C11H17N5O (P-1) was studied in r²SCAN+rVV10, where its volume equals 8.1 Å³ per atom.

Within r²SCAN+U, CdVO3 (Pnma) is found to have a mean spins with what they induce (V) of 1 μB.

CaYCo2Si4 (Amm2) was studied in r2SCAN meta-GGA, where its width of hyperbolic range equals 0.00 eV and its mean interband ε2 from 800 to 2500 nm equals 25.

Ce2AuSi3 (P-6m2) was studied in r2SCAN meta-GGA, where its electrons per atom (filled shells, Si 3p) equals 2.9 and its band centre from the Fermi level (filled shells, Si 3p) equals -3.06 eV.

Within HSE06 hybrid DFT, MgMnHfSe4 (Imma) is found to have a calculated band gap of 1.02 eV.

ordered TiFeCoIn0.5Al0.5 (P-4m2) was studied in r2SCAN meta-GGA, where its mean Bader basin volume (Ti) equals 9.9 Å³, its mean Bader basin volume (Fe) equals 15.6 Å³, its mean Bader basin volume (Co) equals 16.1 Å³, its mean Bader basin volume (In) equals 16.9 Å³ and its mean Bader basin volume (Al) equals 7.6 Å³.

Within r2SCAN meta-GGA, Ca2RhCu3Ge4 (P-4m2) is found to have a shear modulus of 30.9 GPa, a Young's modulus of 83.5 GPa, a Poisson ratio of 0.35, a density of 6.34 g/cm³, a hydrostatic bulk modulus of 92.1 GPa and a universal anisotropy index of 0.09.

Within r2SCAN meta-GGA, CaAu3Sn2 (C2/m) is found to have a unscreened plasma energy of free electrons of 4.50 eV, a least unscreened plasma energy over polarisations of 3.64 eV, a lowest plasmon of 11.77 eV, a plasmonic quality −ε1/ε2 at 633 nm of 0.39, a sunlight absorbed by an opaque piece of 35 % and a daylight through a 10 nm film of 21 %.

Within r2SCAN meta-GGA, La8RuRhPt2 (P2/m) is found to have a states at Fermi level with spin-orbit coupling of 0.80 per eV per atom and a cohesive energy with spin-orbit coupling of 5.00 eV/atom.

Within r2SCAN meta-GGA, Y6Rh5Zn (Immm) is found to have a field gradient Vzz (Zn) of -0.82 ×10²¹ V/m², a field gradient's asymmetry (Zn) of 0.03, a quadrupole coupling size (Zn) of 2.43 MHz and a highest NQR line (Zn) of 0.728 MHz.

Ca2BiO4 (Pbam) was studied in r2SCAN meta-GGA, where its interband ε2 (0.5 eV) equals 0.01, its interband ε2 (0.75 eV) equals 0.00, its interband ε2 (1 eV) equals 0.00, its interband ε2 (1.25 eV) equals 0.00, its interband ε2 (1.5 eV) equals 0.00 and its interband ε2 (2 eV) equals 0.00.

Sr2Pt4Ga3Ge (P-4m2) was studied in r2SCAN meta-GGA, where its volume equals 19.8 Å³ per atom.